{"compound": "Si6C3Sn2Ge", "space_group": "Cm", "method": "PBE+D3", "remark": "doubtful: it includes the strain energy of another functional's geometry", "energy of mixing from Si2CSn and Si2CGe in the R3m structure [meV/atom]": -3.572}